Computed values

Calculations on spinel cadmium gallium oxide (space group Fd3̄m) with DD-RSH-CAM with spin-orbit coupling yield a calculated bandgap difference (lowest direct − fundamental, DD-RSH-CAM) of 0.07 eV.